Calculated properties

With r²SCAN, we obtain for TaTiCo₃Cu (R3m) (+1.6% uniaxial strain along [0001]) a lattice parameter a of 4.741 Å, a unit cell dimension c of 11.51 Å, a mass per unit volume of 10.43 g/cm^3, an average nearest-neighbour interatomic distance of 2.483 Å, a shortest bond length from Co to its first coordination sphere of 2.353 Å and a longest Co bond length in the first coordination shell of 2.375 Å.
With LDA, we obtain for W3Mo2 (Fmmm) (+1.5% uniaxial strain along [001]) a density of states N(E) averaged over approximately EF ± 0.2 eV of 0.547 states/eV per atom and a uniaxial tensile stress (negative in compression) of 5.434 GPa.
Calculations on PtTi₇ (Fm3̄m) with AM05 (remark: doubtful: it includes the strain energy of another functional's geometry) yield a formation energy of -0.2 eV/atom.
With PBEsol, we obtain for NaCaSbCl₆ (P312) a single-crystal elastic constant C33 of 19.66 GPa, a single-crystal elastic constant C44 of 7.10 GPa, a ν (Hill average) of 0.323, a longitudinal sound speed in the polycrystalline material of 3.265 km s⁻¹, an isotropic aggregate VS of 1.670 km s⁻¹ and a Debye temperature (elastic) of 184.2 K.
With PET-OMat-S (machine-learned potential), we obtain for Co₃PtCu₄ (P2/m) (remark: without LO-TO splitting) an ω_max(Γ) of 267 cm⁻¹.
Calculations on LaFeC2 (Cc) with LDA yield a net magnetic moment μ of 0.0 μB per atom.
Calculations on Pt₃AgZn₂ (P4/mmm) with HSE06 (remark: doubtful: it includes the strain energy of another functional's geometry) yield a formation energy of -0.5 eV/atom.
Calculations on ZnBiAlSeTe₃ (P1) with PBEsol yield a formation energy of -0.3 eV/atom.